First-principles data

At the HISS level, the (1 1 0) face of tetragonal Hf5Mn4Ga [P4/mmm, tetragonal] (4.5 Å film) shows a theoretical band gap of 0.0 eV.

According to HSE06 hybrid DFT, orthorhombic NbTl2F4 [Fmmm, orthorhombic] has a theoretical band gap of 0.0 eV.